At the r2SCAN meta-GGA level, rhombohedral Zr7Ba2O16 [#148] (at 600 K) shows a phonon frequency below which 50% of the heat is carried for a grain size of 100 nm of 77 cm⁻¹ and a phonon frequency below which 90% of the heat is carried for a grain size of 100 nm of 220 cm⁻¹.